First-principles data

crystal, space group, system, functional, enthalpy difference with respect to fcc [meV atom⁻¹]
Kr (krypton), R-3m, under an applied pressure of 8 GPa, rVV10, -0.13